Calculated properties

Formula, Space group, Method, Result
orthorhombic Ga4Y2La, Immm, r²SCAN, 5d-projected local density of states at the Fermi level per eV per lanthanum atom 0.67; 4f-projected local density of states at the Fermi level per eV per lanthanum atom 0.080; 4d-projected local density of states at the Fermi level per eV per yttrium atom 0.98; 4s-projected local density of states at the Fermi level per eV per gallium atom 0.018; 4p-projected local density of states at the Fermi level per eV per gallium atom 0.21
tetragonal Au5MgSb, P4/mmm, r²SCAN, 5d-projected local density of states at the Fermi level per eV per gold atom 0.11; 5s-projected local density of states at the Fermi level per eV per antimony atom 0.061; 5p-projected local density of states at the Fermi level per eV per antimony atom 0.74
Hg3Tl4O2, C2/m, r2SCAN+rVV10, 5d-projected local density of states at the Fermi level per eV per mercury atom 0.001; 6s-projected local density of states at the Fermi level per eV per thallium atom 0.017; 6p-projected local density of states at the Fermi level per eV per thallium atom 0.027; 2p-projected local density of states at the Fermi level per eV per oxygen atom 0.021
Bi4CuTe7, P-3m1, r2SCAN+rVV10, 6s-projected local density of states at the Fermi level per eV per bismuth atom 0.10; 6p-projected local density of states at the Fermi level per eV per bismuth atom 0.090; 3d-projected local density of states at the Fermi level per eV per copper atom 0.88; 5s-projected local density of states at the Fermi level per eV per tellurium atom 0.011; 5p-projected local density of states at the Fermi level per eV per tellurium atom 0.72
ScZrS, P4/nmm, r²SCAN, 3d-projected local density of states at the Fermi level per eV per scandium atom 0.74; 4d-projected local density of states at the Fermi level per eV per zirconium atom 1.38; 3p-projected local density of states at the Fermi level per eV per sulfur atom 0.054
hexagonal SnNiLa, P-62m, r²SCAN, 5d-projected local density of states at the Fermi level per eV per lanthanum atom 0.26; 4f-projected local density of states at the Fermi level per eV per lanthanum atom 0.025; 3d-projected local density of states at the Fermi level per eV per nickel atom 0.19; 5s-projected local density of states at the Fermi level per eV per tin atom 0.021; 5p-projected local density of states at the Fermi level per eV per tin atom 0.13
monoclinic In3Ta4Y2C3, C2/c, r²SCAN, 4d-projected local density of states at the Fermi level per eV per yttrium atom 0.55; 5d-projected local density of states at the Fermi level per eV per tantalum atom 0.63; 5s-projected local density of states at the Fermi level per eV per indium atom 0.043; 5p-projected local density of states at the Fermi level per eV per indium atom 0.17; 2p-projected local density of states at the Fermi level per eV per carbon atom 0.072
Y5IrAu4, P4/mmm, r²SCAN, 4d-projected local density of states at the Fermi level per eV per yttrium atom 0.61; 5d-projected local density of states at the Fermi level per eV per iridium atom 0.61; 5d-projected local density of states at the Fermi level per eV per gold atom 0.082
rhombohedral Co3U, R-3m, r²SCAN, 6d-projected local density of states at the Fermi level per eV per uranium atom 0.45; 5f-projected local density of states at the Fermi level per eV per uranium atom 1.31; 3d-projected local density of states at the Fermi level per eV per cobalt atom 0.71
orthorhombic Ca4Sr3, Immm, r²SCAN, 4d-projected local density of states at the Fermi level per eV per strontium atom 0.98; 3d-projected local density of states at the Fermi level per eV per calcium atom 0.64
rhombohedral Fe9ZrLa2, R-3m, r²SCAN, 5d-projected local density of states at the Fermi level per eV per lanthanum atom 0.58; 4f-projected local density of states at the Fermi level per eV per lanthanum atom 0.10; 4d-projected local density of states at the Fermi level per eV per zirconium atom 0.78; 3d-projected local density of states at the Fermi level per eV per iron atom 0.61
V6IrPd, Pm-3, r²SCAN, 3d-projected local density of states at the Fermi level per eV per vanadium atom 1.17; 5d-projected local density of states at the Fermi level per eV per iridium atom 0.25; 4d-projected local density of states at the Fermi level per eV per palladium atom 0.56
orthorhombic SnGa3Ti12, Pmmm, r²SCAN, 3d-projected local density of states at the Fermi level per eV per titanium atom 1.17; 4s-projected local density of states at the Fermi level per eV per gallium atom 0.018; 4p-projected local density of states at the Fermi level per eV per gallium atom 0.26; 5s-projected local density of states at the Fermi level per eV per tin atom 0.016; 5p-projected local density of states at the Fermi level per eV per tin atom 0.25
Fr2CaZn3F12, R-3m, r²SCAN, 3d-projected local density of states at the Fermi level per eV per calcium atom 0.019; 3d-projected local density of states at the Fermi level per eV per zinc atom 0.51; 2p-projected local density of states at the Fermi level per eV per fluorine atom 0.28
monoclinic HfSc2Rb3Te6, C2/m, r2SCAN+rVV10, 3d-projected local density of states at the Fermi level per eV per scandium atom 1.25; 5d-projected local density of states at the Fermi level per eV per hafnium atom 1.81; 5s-projected local density of states at the Fermi level per eV per tellurium atom 0.005; 5p-projected local density of states at the Fermi level per eV per tellurium atom 0.069
tetragonal Sn3Rh4YLa2, P-4m2, r²SCAN, 5d-projected local density of states at the Fermi level per eV per lanthanum atom 0.76; 4f-projected local density of states at the Fermi level per eV per lanthanum atom 0.085; 4d-projected local density of states at the Fermi level per eV per yttrium atom 0.62; 4d-projected local density of states at the Fermi level per eV per rhodium atom 0.45; 5s-projected local density of states at the Fermi level per eV per tin atom 0.033; 5p-projected local density of states at the Fermi level per eV per tin atom 0.43
monoclinic Pd2La5O12, C2/m, r²SCAN, 5d-projected local density of states at the Fermi level per eV per lanthanum atom 0.038; 4f-projected local density of states at the Fermi level per eV per lanthanum atom 0.021; 4d-projected local density of states at the Fermi level per eV per palladium atom 0.89; 2p-projected local density of states at the Fermi level per eV per oxygen atom 0.41
monoclinic InPd6Sr2, C2/m, r²SCAN, 4d-projected local density of states at the Fermi level per eV per strontium atom 0.25; 4d-projected local density of states at the Fermi level per eV per palladium atom 0.21; 5s-projected local density of states at the Fermi level per eV per indium atom 0.077; 5p-projected local density of states at the Fermi level per eV per indium atom 0.32
Sc3Pd4Al2, P-3m1, r²SCAN, 3d-projected local density of states at the Fermi level per eV per scandium atom 0.79; 4d-projected local density of states at the Fermi level per eV per palladium atom 0.27; 3p-projected local density of states at the Fermi level per eV per aluminum atom 0.59
Ba6PdAs2N, P21/c, r2SCAN+rVV10, 5d-projected local density of states at the Fermi level per eV per barium atom 0.091; 4d-projected local density of states at the Fermi level per eV per palladium atom 0.010; 4s-projected local density of states at the Fermi level per eV per arsenic atom 0.004; 4p-projected local density of states at the Fermi level per eV per arsenic atom 0.021; 2p-projected local density of states at the Fermi level per eV per nitrogen atom 0.027
tetragonal Au2RuSc3, P4/mmm, r²SCAN, 3d-projected local density of states at the Fermi level per eV per scandium atom 0.57; 4d-projected local density of states at the Fermi level per eV per ruthenium atom 0.27; 5d-projected local density of states at the Fermi level per eV per gold atom 0.093
hexagonal ordered CaMg0.5Zn1.5, P63/mmc, r²SCAN, 3d-projected local density of states at the Fermi level per eV per calcium atom 0.65; 3d-projected local density of states at the Fermi level per eV per zinc atom 0.006
MoMnGa, I4mm, r²SCAN, 4d-projected local density of states at the Fermi level per eV per molybdenum atom 0.94; 3d-projected local density of states at the Fermi level per eV per manganese atom 0.39; 4s-projected local density of states at the Fermi level per eV per gallium atom 0.018; 4p-projected local density of states at the Fermi level per eV per gallium atom 0.15
orthorhombic AgRhLa, Cmcm, r²SCAN, 5d-projected local density of states at the Fermi level per eV per lanthanum atom 0.58; 4f-projected local density of states at the Fermi level per eV per lanthanum atom 0.059; 4d-projected local density of states at the Fermi level per eV per rhodium atom 0.40; 4d-projected local density of states at the Fermi level per eV per silver atom 0.028
Mo4Cr, I4/m, r²SCAN, 4d-projected local density of states at the Fermi level per eV per molybdenum atom 0.30; 3d-projected local density of states at the Fermi level per eV per chromium atom 0.46
tetragonal Ag3Mg2Sc, P4/mmm, r²SCAN, 3d-projected local density of states at the Fermi level per eV per scandium atom 1.13; 4d-projected local density of states at the Fermi level per eV per silver atom 0.043
Sn6As2Te3Se, C2/m, r2SCAN+rVV10, 5s-projected local density of states at the Fermi level per eV per tin atom 0.19; 5p-projected local density of states at the Fermi level per eV per tin atom 0.19; 4s-projected local density of states at the Fermi level per eV per arsenic atom 0.026; 4p-projected local density of states at the Fermi level per eV per arsenic atom 0.55; 5s-projected local density of states at the Fermi level per eV per tellurium atom 0.019; 5p-projected local density of states at the Fermi level per eV per tellurium atom 0.42
Mg4PdZn, I422, r²SCAN, 4d-projected local density of states at the Fermi level per eV per palladium atom 0.12; 3d-projected local density of states at the Fermi level per eV per zinc atom 0.005
cubic Hg3PdCs, Pm-3m, r²SCAN, 4d-projected local density of states at the Fermi level per eV per palladium atom 0.12; 5d-projected local density of states at the Fermi level per eV per mercury atom 0.007
orthorhombic SnAu3Ca2, Fmmm, r²SCAN, 3d-projected local density of states at the Fermi level per eV per calcium atom 0.22; 5d-projected local density of states at the Fermi level per eV per gold atom 0.058; 5s-projected local density of states at the Fermi level per eV per tin atom 0.037; 5p-projected local density of states at the Fermi level per eV per tin atom 0.56
monoclinic NiMnSb6, C2/m, r²SCAN, 3d-projected local density of states at the Fermi level per eV per manganese atom 0.61; 3d-projected local density of states at the Fermi level per eV per nickel atom 0.54; 5s-projected local density of states at the Fermi level per eV per antimony atom 0.063; 5p-projected local density of states at the Fermi level per eV per antimony atom 0.31
tetragonal Sn2Rh2Sr, P4/nmm, r²SCAN, 4d-projected local density of states at the Fermi level per eV per strontium atom 0.41; 4d-projected local density of states at the Fermi level per eV per rhodium atom 0.46; 5s-projected local density of states at the Fermi level per eV per tin atom 0.043; 5p-projected local density of states at the Fermi level per eV per tin atom 0.44